## AsFMnSr [P4/nmm, tetragonal]
HSE results
double refraction at 248 nm calculated from HSE06 hybrid-functional bands: 0.384
refractive index n at 248 nm from the HSE06 band structure: 2.17

## Ag2CdSSiTe3 [Cm, monoclinic]
HSE results
double refraction at 248 nm calculated from HSE06 hybrid-functional bands: 0.374
refractive index n at 248 nm from the HSE06 band structure: 2.70

## CuRbS4Sm2 [Cmcm, orthorhombic]
HSE results
double refraction at 248 nm calculated from HSE06 hybrid-functional bands: 0.506
refractive index n at 248 nm from the HSE06 band structure: 2.48

## Ga2MgN4Sn [I-42m, tetragonal]
HSE results
double refraction at 248 nm calculated from HSE06 hybrid-functional bands: 0.017
refractive index n at 248 nm from the HSE06 band structure: 2.53

## CaIn2P2 [P63/mmc]
HSE results
double refraction at 248 nm calculated from HSE06 hybrid-functional bands: 0.527
refractive index n at 248 nm from the HSE06 band structure: 2.63

## stannite CdCu2SiTe4
HSE results
double refraction at 248 nm calculated from HSE06 hybrid-functional bands: 0.264
refractive index n at 248 nm from the HSE06 band structure: 2.60

## Cu2SiTe4Zn [I-4, tetragonal]
HSE results
double refraction at 248 nm calculated from HSE06 hybrid-functional bands: 0.269
refractive index n at 248 nm from the HSE06 band structure: 2.74

## Ag2CdSe3SiTe [Cm, monoclinic]
HSE results
double refraction at 248 nm calculated from HSE06 hybrid-functional bands: 0.429
refractive index n at 248 nm from the HSE06 band structure: 2.81